Ba2SrCdTe4 [P2/m] was studied in HSE06 hybrid DFT, where its theoretical band-gap energy equals 1.57 eV.

Within r2SCAN meta-GGA, TiFeN [P4/nmm] (remark: doubtful: two programs disagree under PBEsol) is found to have an average nearest-neighbor distance of 1.997 angstrom and an average Fe-site bond length (first coordination sphere) of 1.962 angstrom.